Simulation summary

When a (310) slab of orthorhombic Cd2GeO4 (No. 62) is calculated with r²SCAN, the specific surface energy is 0.7 J m-2.